MgCdZn₄S₆ (space group Cm, no. 8) / HSE06 (remark: doubtful: it includes the strain energy of another functional's geometry) / formation energy referenced to the Cmc21 phases of MgZn₂S₃ and CdZn₂S₃: 0.458 meV atom⁻¹